Calculated properties

According to revTPSS, TaRuIrCo [Pmmm] has a density of states N(E) averaged over approximately E_F ± 0.2 eV of 0.820 states/eV per atom and an average v_F of 3.946 10⁵ m/s. According to PBEsol, a two-dimensional (2D) nanosheet of CPH₆F has a unit-cell parameter a of 5.188 angstrom and a vertical distance between the top and bottom atoms of 2.599 angstrom.